## H2O adsorbed on GaN(10-10) carrying a single NH2 on every top-layer Ga and a single H on every top-layer N, molecular adsorption, coverage 1.01 nm⁻²
r2SCAN+rVV10 results
shortest hydrogen bond (O-H···N, from the adsorbate's H to the acceptor): 1.68 Å
largest change in O-H bond length on adsorption: 0.057 Å

## monoclinic ZrO2 (space group P21/c), interstitial H, net spin 1 μB at charge 0 and 0 μB at charge -1, in a metastable form at charge 0
HISS results
remark: one charge is never the lowest (negative U); the host also self-traps holes; such values missed their lab check
vertical emission energy if radiative (hole capture at charge -1): 1.38 eV
vertical photoionization energy (hole release from charge 0): 5.22 eV